First-principles data

1. NaGe3P3 (space group Pmc21), -3% biaxial strain parallel to (001): PBE+D3 electron effective mass 0.37 m_e
2. NaAu2 (space group Fd-3m): LDA density of states at the Fermi level 0.220 states/eV per atom
3. yttrium scandate (YScO3) (space group P63/mmc): LDA (remark: doubtful: it includes the strain energy of another functional's geometry) formation energy -3.89 eV/atom
4. WSb (space group P63/mmc), constrained to the CrSb lattice: LDA (remark: doubtful) mean Fermi velocity 3.186 10⁵ m/s
5. ordered Mg0.5Zn0.5O (space group R-3m): PW91 (remark: doubtful: it includes the strain energy of another functional's geometry) energy relative to the R3m structure 25.90 meV/atom
6. Co6NbTi (space group P-6m2), shear strain of +0.75% between the [0001] and [1-100] directions: PBEsol magnetic moment 0.00 μB/atom
7. SnBr4 (space group P21/c): r2SCAN+D3(BJ) shortest distance from Br to its first shell of neighbours 2.452 Å, longest distance from Br to its first shell of neighbours 2.457 Å
8. SbAlSe2Te, two-dimensional structure: PBE theoretical band gap 0.00 eV